DFT results

PtPdAgIn in Pmmm by r2SCAN (remark: without LO-TO splitting) -> highest Γ-point phonon frequency 186 1/cm
BaCaBeSb<sub>2</sub> in Cmc2<sub>1</sub>, (100) plane strained biaxially by +1.6%, remaining dimensions unchanged by HISS -> calculated direct gap E<sub>g</sub>,dir 1.120 eV, strain energy 4.243 meV/atom, mean in-plane stress σ<sub>∥</sub> (positive = tensile) 1.369 GPa
TlGaSSe in P63mc, +2.4% biaxial strain in the (0001) plane by rVV10 -> mean atomic volume 27.9 Å3/atom
trigonal Se in P3121, -2% biaxial strain in the (10-10) plane by r2SCAN+D4 -> strain energy 3.114 meV/atom, mean in-plane stress σ<sub>∥</sub> (positive = tensile) -0.877 GPa
MoZn2Ga in P4/mmm by LDA -> mean atomic volume 13.7 Å3/atom
Ru<sub>2</sub>Si in Fm-3m, at 4 GPa by HSE06 -> average DOS within approximately ±0.2 eV of the Fermi level 0.797 states/eV per atom, mean magnitude of the group velocity on the Fermi surface 6.168 10⁵ m/s
BeZnSe<sub>2</sub> in P-4m2, +2% strain applied along the [001] axis by B1WC -> calculated direct gap E<sub>g</sub>,dir 3.277 eV
Pb<sub>3</sub>ZnSeTe<sub>3</sub> in Pm by HSE06 -> calculated energy band gap 0.79 eV